Simulation summary

When cubic ZrN (zirconium nitride) in No. 225 (uniaxial tension along [111] superimposed on a constant hydrostatic pressure of 4 GPa, other stress components relaxed, stress and strain relative to the hydrostatic state) is calculated with r²SCAN (remark: past the first instability in r2SCAN), the enthalpy per atom at 22.5% tensile strain relative to zero strain is 574.1 meV/atom, the enthalpy per atom at 25% tensile strain relative to zero strain is 699.0 meV/atom, the enthalpy per atom at 27.5% tensile strain relative to zero strain is 833.4 meV/atom, the enthalpy per atom at 30% tensile strain relative to zero strain is 976.0 meV/atom, the enthalpy per atom at 32.5% tensile strain relative to zero strain is 1125.9 meV/atom and the enthalpy per atom at 35% tensile strain relative to zero strain is 1282.3 meV/atom.
When InAs in F-43m (under a constant hydrostatic pressure of 8 GPa, in tension along [111], other stresses relaxed, stress and strain counted from the hydrostatic state) is calculated with r²SCAN, the enthalpy per atom at 30% tensile strain relative to zero strain is 575.5 meV/atom.